Computed values

## TiC (Fm-3m, cubic), dissolved Pd, chemical potentials bounded by the elemental phases or spontaneous vacancy formation, competing compounds not considered
optB86b-vdW on r²SCAN geometries results
remark: the same calculation in r2SCAN missed its lab check
equilibrium activation energy for diffusion by the C vacancy mechanism, relative to its most stable site (Ti-rich limit): 2.58 eV
activation energy for C-vacancy-mediated diffusion at equilibrium under C-rich conditions, referenced to the most stable site: 4.85 eV